HSE06 on r2SCAN+rVV10 geometries gives monoclinic P21/c HfO2 (0% biaxial strain relative to the polar phase's (001) plane, lowest-energy orientation for this phase) (remark: not checked against measurements) a highest filled level relative to the polar Pca21 film's (aligned at the anions) of -0.04 eV and a lowest empty level relative to the polar Pca21 film's (aligned at the anions) of -0.39 eV.